According to PBEsol, rhombohedral cobalt nickel vanadium sulfide (Co4NiVS8) [R3m] has an electronic density of states near the Fermi level (within about 0.4 eV) of 0.515 states/eV per atom, a spin polarisation of the electronic states near the Fermi level of -6.24 % and a largest local magnetic moment (spin contribution) of 0.629 μ_B.

At the PBEsol level, monoclinic intermetallic Mg2CuAu3Zn10 [Cm] shows a calculated band gap Eg of 0.00 eV.

According to EAM (force field), tetragonal intermetallic TiPt7 [I4/mmm] (+1% biaxial strain in the (001) plane, other dimensions held) has an elastic strain energy of 4.829 meV/atom and an average in-plane normal stress (+ tensile, − compressive) of 4.876 GPa.

According to PBEsol, monoclinic Li2HgGeS3Se [Cm] has an atomic volume of 21.9 Å³/atom.